Computed values

Compound, Space group, Case, Functional, Remark, Result
Al7BN8, Cm, "Ag on B's site, an ordered alloy", r2SCAN with HSE06 band edges, such peaks were too low in GaN, emission peak if radiative (electron capture at charge -1) 2.22 eV
wolfram (W), Im-3m, "randomly placed I atoms on W sites, 3.0 per 100 lattice sites, atoms at rest, averaged over directions", LDA + Kubo-Greenwood on PBEsol geometries, "spin-orbit coupling, which is left out, would probably raise it", residual resistivity 31.3 μΩ cm; residual resistivity per defect concentration 10 μΩ cm per % of sites
CH₃CH₂CH₂CH on the Co/Si-terminated (110) surface of CoSi₂, -, -, rev-vdW-DF2, this method missed its lab check, formation energy (against CH4(g) and H2(g)) 2.06 eV
gallium(III) arsenide (GaAs), -, "Ga-site W, charge 0, spin 1/2, about D2d symmetry, nucleus: Ga with 4 As at 2.45 to 2.47 Å, 4.02 Å from the atom with the most spin, mean of 4 alike", PBEsol on HSE06 geometries, the ground state is unsure; the isotropic part lacks core polarization, isotropic ⁶⁹Ga hyperfine coupling a 157 MHz; axial ⁶⁹Ga hyperfine coupling b (A∥ = a + 2b) 6.40 MHz
Hf in place of one Si atom in the top plane of the Si-terminated hexagonal MoSi2(10-11) surface, -, -, RPBE on rescaled rev-vdW-DF2 geometries, the same calculation in rev-vdW-DF2 missed its lab check on pure metals, "substitution energy (Hf taken from solid Hf, Si returned to solid Si) -0.03 eV; segregation energy (from the like site 4.5 Å deep, negative if this site is favored) -1.49 eV"
monoclinic hafnium dioxide, -, "Si–Y defect pair (Si_Hf–Y_Hf), charge 0, spin 1/2, about C1 symmetry, nucleus: Y with 7 O at 2.14 to 2.77 Å, part of the defect, 4.58 Å from the atom with the most spin", HSE, "a lower, rearranged state exists; the isotropic part lacks core polarization", principal ⁸⁹Y hyperfine value (smallest in size) -1.99 MHz; principal ⁸⁹Y hyperfine value (middle in size) -2.04 MHz; principal ⁸⁹Y hyperfine value (largest in size) -4.25 MHz
Si dangling bond back-bonded to two C and one O near the SiO₂/3C-SiC(001) interface, -, "0.8 Å into the 3C-SiC from interface 1, total charge 0, reaction: Si• + HF → Si-F + H", RPBE, "one path at one site in one model; the released atom ends up bonded, not free; not checked against measurements", forward barrier 1.72 eV
bare (-111)-oriented monoclinic ZrO₂ surface, -, "ordered monolayer of the carboxylic acid C12H24O3 (R-COOH → RCOO* + H*, R = 11-hydroxyundecyl, H* on a surface anion), 4.51 molecules per nm², 2 per cell", r2SCAN+rVV10 on rev-vdW-DF2 geometries, not checked against measurements, "reaction energy per molecule (from the uncoated surface and the gas, negative if favourable) -3.11 eV"